DFT results

| crystal | space group | case | method | result |
|---|---|---|---|---|
| BaMgPd2In2 | P-3m1 | - | hybrid DFT (HSE06) | lowest zone-centre optic mode frequency (negative when imaginary) 59.56 1/cm |
| Mg3CdTe4 | P-43m | at 2 GPa | PET-OMat-S (machine-learned potential) | atomic volume 33.2 Å³/atom |
| NiIrMnTa | No. 47 | at the lattice parameters of VMnIrNi | DFT (r2SCAN) | lowest zone-centre optic mode frequency (negative when imaginary) 147.6 1/cm |
| tricopper phosphide | No. 221 | - | DFT (LDA) | lowest zone-centre optic mode frequency (negative when imaginary) -124.4 1/cm |